NiIr₃ in R3̄m by MVS -> density of states N(E) averaged over approximately EF ± 0.2 eV 1.031 states/eV per atom, avg. Fermi velocity vF 4.844 10⁵ m/s, spin polarization near EF -29.98 %, maximum spin magnetic moment on a single atom 0.719 μ_B
Mo3Ru in Immm by DFT-LDA -> density of states N(E) averaged over approximately EF ± 0.2 eV 0.970 states/eV per atom, avg. Fermi velocity vF 4.164 10⁵ m/s
LiRh2Al in Fm-3m by DFT-LDA -> density of states N(E) averaged over approximately EF ± 0.2 eV 0.683 states/eV per atom, avg. Fermi velocity vF 5.591 10⁵ m/s
CuAgLa₂ in Fm3̄m by DFT-LDA -> density of states N(E) averaged over approximately EF ± 0.2 eV 1.066 states/eV per atom, avg. Fermi velocity vF 3.335 10⁵ m/s
AlZnCu₄ in C2/m, under biaxial strain of +1.5% in the (100) plane by DFT-LDA -> density of states N(E) averaged over approximately EF ± 0.2 eV 0.270 states/eV per atom
RhPt2Sn in P4/mmm, +1.2% uniaxial strain along [110] by WC -> density of states N(E) averaged over approximately EF ± 0.2 eV 0.638 states/eV per atom, avg. Fermi velocity vF 2.961 10⁵ m/s
AlPtCa in P4/nmm by r²SCAN -> density of states N(E) averaged over approximately EF ± 0.2 eV 0.499 states/eV per atom, intraband plasma frequency ωp (isotropic average) 5.321 eV, intraband plasma frequency ωp (E ∥ ab) 6.212 eV, intraband plasma frequency ωp (E ∥ c) 2.787 eV, direction-averaged resistivity scaling figure of merit (ρ0λ) 11.91 10⁻¹⁶ Ω m², product of resistivity and electron mean free path in the ab plane 8.874 10⁻¹⁶ Ω m²
CaCd2PdPt in Cmcm by r²SCAN (remark: doubtful) -> density of states N(E) averaged over approximately EF ± 0.2 eV 0.315 states/eV per atom
NiRuLaCa in Amm2 by r²SCAN -> density of states N(E) averaged over approximately EF ± 0.2 eV 0.984 states/eV per atom, avg. Fermi velocity vF 2.194 10⁵ m/s
Ti5Ir in P4/mmm by BEEF-vdW -> density of states N(E) averaged over approximately EF ± 0.2 eV 1.296 states/eV per atom
GeSi₈C in R3m, under biaxial strain of +1% in the (101̄0) plane by DFT-LDA -> density of states N(E) averaged over approximately EF ± 0.2 eV 0.073 states/eV per atom
TiZrHfTe₆ in P3m1 by HSE12+SOC -> density of states N(E) averaged over approximately EF ± 0.2 eV 0.181 states/eV per atom
GaMg₇ in Fm3̄m by r2SCAN-L -> density of states N(E) averaged over approximately EF ± 0.2 eV 0.421 states/eV per atom
La4Ga4SeS in C2/m by rev-vdW-DF2 -> density of states N(E) averaged over approximately EF ± 0.2 eV 0.356 states/eV per atom
CoMn₂B₂ in Cmmm by r2SCAN+rVV10 -> density of states N(E) averaged over approximately EF ± 0.2 eV 0.346 states/eV per atom, spin polarization near EF 45.93 %, maximum spin magnetic moment on a single atom 2.783 μ_B
face-centered cubic Au, uniaxial [111] strain of -0.75% by DFT-LDA -> density of states N(E) averaged over approximately EF ± 0.2 eV 0.292 states/eV per atom, avg. Fermi velocity vF 13.19 10⁵ m/s, intraband plasma frequency ωp (isotropic average) 8.818 eV, intraband plasma frequency ωp (E ∥ ab) 8.821 eV, intraband plasma frequency ωp (E ∥ c) 8.811 eV, direction-averaged resistivity scaling figure of merit (ρ0λ) 8.473 10⁻¹⁶ Ω m²; vs experiment: unstrained Au (Fm-3m): plasma energy 9.1 eV (Drude model parameter), plasma energy 9.03 eV, plasma energy 8.6 eV (Drude fit to optical data)